{"compound": "ScZnGaIn", "space_group": "Pmmm", "method": "DFT (r2SCAN)", "density [g/cm³]": 6.654, "mean distance to the nearest neighbour [Å]": 2.928, "lattice constant a [Å]": 4.123, "lattice constant b [Å]": 4.160, "lattice constant c [Å]": 4.291, "mean distance from the In site to its 12 nearest neighbours [Å]": 2.964}